Computed values

Q: What does G0W0@r²SCAN give for Cd3AsI3 (Cm) (start: r²SCAN)?
A: The smallest vertical quasi-particle gap at the G₀W₀ level with an r²SCAN reference is 1.98 eV and the minimum direct gap minus fundamental gap from G0W0 on top of r2SCAN is 0.03 eV.